In₅As₃S₃ [Pmm2] by r²SCAN with spin-orbit coupling → Rashba parameter at the VBM (r2SCAN) 0.22 eV Å, valley splitting at the valence band maximum (r2SCAN) 0.000 meV
Tl₃AsSe₃ [R3m] by r²SCAN with spin-orbit coupling → Rashba parameter at the VBM (r2SCAN) 0.47 eV Å, valley splitting at the valence band maximum (r2SCAN) 0.000 meV